Computed values

Crystal  Case  Functional  Remark  Result
amorphous In-Ga-Zn oxide (In:Ga:Zn = 3:2:1)  O atom (bonded to 2 In and 1 Ga; 3.90 Å from the defect) at interstitial H (charge +1; as a hydroxyl; nearest metals Ga at 2.4 Å, In at 2.6 Å, Zn at 2.6 Å, Ga at 2.8 Å and In at 3.1 Å)  r²SCAN  such values missed their lab check; a learned potential made the glass  electric quadrupole coupling constant C_Q of the O-17 nucleus 4.75 MHz; asymmetry parameter η of the electric field gradient tensor 0.23
complex of one oxygen vacancy and 2 hydrogen atoms near the a-HfO2/a-InGa3Zn2O8 interface  depth in a-InGa3Zn2O8 = 1.4 Å, relative to interface 1  HSE06  one site in one model; includes a wider rearrangement of the stack; the passivant doesn't stay bonded at the defect; not checked against measurements  binding energy against dissociation into 2 free H atoms (positive = bound), with charge 0 conserved 4.09 eV
tetragonal perovskite barium metatitanate  substitutional S on the O site (S_O), at the 1b position with 2 titanium neighbors averaging 2.05 Å away, atoms exchanged with the elements in their pure form  r²SCAN with HSE06 band edges  the perfect host is probably unstable at 0 K; not checked against measurements  midgap formation energy 4.30 eV; most stable charge state with the Fermi level at midgap 0.00 e
clean, distorted cubic TaN(100) surface  C atom (in CF2; bonded to 2 F, and to Ta of the surface) of reacted CF4 (split into CF2 (on Ta) and 2 × F (on Ta)), 0.65 nm⁻² coverage  r²SCAN on r²SCAN+rVV10 geometries  the thin slab distorts; the surface is metastable, as it has a lower form; other products may be lower  Bader atomic charge q(C) in the electronic ground state 0.95 e; final-state partial charge on C from Bader analysis, including the charge of the core hole 0.28 e; Bader electrons gained by the adsorbate upon core-hole creation (overestimates the charge transfer) 1.13
gas-phase reaction Ir(EtCp)(cod) → Ir(cyclo[C(CH2)CHCHCHCH])(cod) + CH3  cod: 1,5-cyclooctadiene  PBE0-D3(BJ)  not checked against measurements  reaction enthalpy at 298 K 327.0 kJ/mol; ΔrS(298 K, 1 bar) 172 J/(mol K)
an isolated pair of neutral Ge and I atoms  lowest electronic state found, head-on collision, by centre-of-mass energy  scalar-relativistic ωB97M-V  not checked against measurements  minimum interatomic separation R_min in a collision at 1000 eV 0.661 Å; minimum interatomic separation R_min in a collision at 3000 eV 0.4679 Å
orthorhombic Hf0.5Zr0.5O2 between TiN(111) electrodes with 5.6 more O per nm²  O atom (bonded to 3 Ti at 2.19 to 2.21 Å and 2 Zr at 2.32 to 2.39 Å; 3.0 Å from the defect's centre; 1.4 Å outside the electrode's outer plane that the polarization points away from) at C on O's site (1.4 Å outside the electrode's outer plane that the polarization points away from) in a stack  LAK ΔSCF on r²SCAN geometries  atoms' shifts narrowly missed their lab check; one small model of the interface; the oxide has a head-to-head domain wall; the shift's zero is unsure by a few tenths of an eV  core-level O 1s binding-energy shift (relative to the mean line 3 to 5.5 Å from the metal in the orthorhombic Hf0.5Zr0.5O2 without the defect) -0.47 eV
polar o-ZrO2 co-doped on the cation sublattice with Sc (12.5%) and Ta (12.5%)  zero stress, single Zr24Sc4Ta4O64 SQS, homogeneous polarization switching via Pbcm, O ions crossing the cation planes  HSE06 on r²SCAN+rVV10 geometries  -  calculated electronic band gap (at the transition state) 5.04 eV